Simulation summary

* gas-phase reaction SiH3(OCH2CF3) → SiH2 + CF3CH2OH: CCSD(T)//PBE0-D3(BJ) (remark: not checked against measurements) enthalpy of activation, ΔH‡, at T = 298 K for one step 325.8 kJ mol⁻¹